DFT results

transition-state theory on rev-vdW-DF2//r2SCAN+rVV10 predicts that the reaction Cl* + H* → HCl(g) (recombinative desorption) with one atom from each of two neighbouring top atoms that aren't dimerised (SiH-Cl and SiH-H) on otherwise H-covered Si(001)-(2×1) with an in-plane strain of +3.0% (lateral cell area of 2.51 nm²) (remark: r2SCAN+rVV10 missed its lab check on barriers; a lower path may exist) has a log k (base 10, s⁻¹), 400 °C of -1.7, a log k (base 10, s⁻¹), 600 °C of 1.6, a log k (base 10, s⁻¹), 800 °C of 3.8 and a log k (base 10, s⁻¹), 1000 °C of 5.2. rev-vdW-DF2 predicts that the sublimation 1/2 Zn2(C10H14NO)2(Et)2(s) → ZnC12H19NO(g) (C10H14NO has SMILES Cc1cccc(CC(C)(C)[O-])n1) (molecular crystal, space group P1, 1 formula unit per primitive cell) (remark: this method missed its lab check on differences between like compounds; this functional's sublimation energies depend on the pseudopotentials) has a vibrationless sublimation energy Δ_subE at 0 K of 156.9 kJ mol⁻¹ and a heat of sublimation at 298 K (approximated as static energy − 2RT) of 151.9 kJ mol⁻¹. r2SCAN+rVV10 predicts that a rearranged form of amorphous Si3N4 with NH2 and NH, after adsorbing 6.9 HF per nm² (1.16 nm² cell) (remark: a rebuilt layer, which a real surface needn't reach; one patch of a glass that a learned potential made) has an initial mean Bader charge of surface N later bonded to 1 added H of -2.13 e, a q_N from Bader analysis, averaged over surface N with 1 bonded added H, after modification of -1.70 e, a starting mean length of the surviving N–Si back bonds at surface N to which 1 added H will be bonded of 1.750 Å and a mean d(N–Si) of intact back bonds, post-modification, surface N with 1 added H of 1.719 Å. ωB97X-D3(BJ) gives gaseous Ag(PH3)⁺ (singlet, cation of: (phosphine)silver) an interatomic distance d(Ag-P) of 2.397 Å. rev-vdW-DF2 predicts that one tin atom incorporated on the silicon sublattice in the outermost plane of the silicon-terminated (011) face of IrSi (lattice parameters b < a < c) (remark: this method missed its lab check on pure metals) has an impurity formation energy E_form for Sn in place of Si, relative to the elemental solids α-Sn and Si of 0.22 eV. DD-PBE0 + transition-state theory with r2SCAN prefactors gives V_O in a-In-Zn-O (In:Zn = 1:1) (sample mean) (remark: a learned potential made the glass; not checked against measurements) a log10 D (cm²/s) at 100 °C, q = +2 of -18.6, a log10 D (cm²/s) at 200 °C, q = +2 of -15.1, a log10 D (cm²/s) at 300 °C, q = +2 of -12.9 and a log10 D (cm²/s) at 400 °C, q = +2 of -11.3. RPBE predicts that cluster of 6 Zn atoms on Ru(0001) (minimum-energy configuration found, non-reacted with the surface) (remark: the same calculation in r2SCAN+rVV10 missed its lab check; a larger cell may hold a lower, longer shape) has an average adatom–adatom binding energy per atom of the cluster, isolated-adatom reference (positive = attractive) of 0.06 eV, a binding energy of one atom to the rest of the adsorbed cluster, relative to an isolated adatom (positive if bound) of 0.21 eV, an E_form per atom (vs. bulk metal) of -0.55 eV, a per-atom atomisation energy of the adsorbed cluster into gas-phase atoms, leaving the clean slab of 1.29 eV, an E_4 + E_2 − E_N (adsorbed clusters, N the total number of atoms) of 0.35 eV and an E_3 + E_3 − E_N (adsorbed clusters, N the total number of atoms) of 0.33 eV. PBEsol gives the Sigma 17 (410)[001] symmetrical tilt GB in MgO with the NaCl structure (remark: from thin grains and few k-points, so it can be tenths of an eV off) a highest occupied state energy referenced to the bulk valence-band maximum of 0.00 eV and a lowest unoccupied level relative to the bulk conduction band minimum of -1.09 eV.